formula, symmetry, case, method, remark, electron affinity [eV]
(010)-oriented BaMo2F8 surface, Immm, 8.3-Å-thick slab, HSE06, not the ground state, 2.94
(001)-oriented MgSnGe2O6 surface, C2/c, 5.4-Å-thick slab, r2SCAN+rVV10, -, 2.66
AgAlSe2, P3m1, "(11-20) surface, 3.7 Å film", mTASK, -, 2.07
(010)-oriented BaScAuSe3 surface, P2_1/m, 8.1-Å-thick slab, HSE06, -, 2.82